First-principles data

We ran r2SCAN meta-GGA on monoclinic In₂C₃N₆ (#12) (remark: doubtful) and found that its hole eff. mass (directional harmonic avg.) is 2.555 mₑ.
When In5GaP5Sb (Pmm2) is calculated with MACE-MPA-0 (machine-learned potential), the bulk modulus B is 62 GPa.
We ran r2SCAN meta-GGA on tetragonal LiAgAlInS₄ (#82) (applied [001]–[100] shear of +0.75%) and found that its strain energy is 0.109 meV atom⁻¹ and its tangential stress is 0.213 GPa.
When tetragonal CoNiCu₆ (#123) (in the unit cell of NiPtCu₆) is calculated with DFT (PBEsol), the density of states within about 0.2 eV of the Fermi energy is 0.909 states/eV per atom, the spin polarisation in the vicinity of the Fermi level is -56.48 % and the largest single-site spin moment (m_max) is 1.475 Bohr magnetons.
When monoclinic C₃IN (#11) is calculated with vdW-DF-C09 (remark: doubtful: it relaxed to a cell whose proportions differ from the given one's by over 8%), the electron band mass is 0.65 mₑ.
When trigonal InGeP (#156) (-0.75% equibiaxial strain in (0001)) is calculated with HSE06 hybrid DFT, the computed smallest valence-to-conduction band gap at the same k-point is 0.845 eV, the strain energy is 1.661 meV atom⁻¹ and the average in-plane stress (tensile positive) is -1.221 GPa.
We ran DFT (PBEsol) on MnTiF6 (P-1) (-2% biaxial strain in the (010) plane) and found that its largest single-site spin moment (m_max) is 4.260 Bohr magnetons, its strain energy is 1.591 meV atom⁻¹ and its average in-plane stress (tensile positive) is -0.930 GPa.
When hexagonal Sr₃Ca₃As₄P₂ (#189) is calculated with DFT-LDA, the computed bandgap is 0.00 eV.
When orthorhombic MnBBiO (#26) is calculated with r2SCAN meta-GGA (remark: doubtful: it includes the strain energy of another functional's geometry), the E_form is -0.55 eV per atom.
We ran r²SCAN+SOC on tetragonal YPd₅Al₄ (#123) (uniaxial [100] strain of +0.75%) (remark: doubtful: the k-mesh, or the interpolation on it, may be too coarse) and found that its strain energy is 0.339 meV atom⁻¹ and its uniaxial normal stress (compression negative) is 0.851 GPa.
We ran vdW-DF-C09 on monoclinic FeCoPtNi (#10) ((100)-plane biaxial strain: +2%, cell clamped out of plane) and found that its density of states within about 0.2 eV of the Fermi energy is 0.888 states/eV per atom, its mean carrier speed at the Fermi energy is 3.231 10⁵ m/s, its spin polarisation in the vicinity of the Fermi level is -57.54 % and its largest single-site spin moment (m_max) is 2.866 Bohr magnetons.
When tetragonal Ca₃Ga₂O₆ (#139) is calculated with MACE-MPA-0 (machine-learned potential), the Hill-averaged shear modulus G_H is 45.13 GPa, the Hill Young's modulus E_H is 120.8 GPa, the elastic stiffness constant C11 is 167.2 GPa, the elastic stiffness constant C12 is 153.1 GPa, the elastic stiffness constant C13 is 61.27 GPa and the elastic stiffness constant C33 is 239.5 GPa.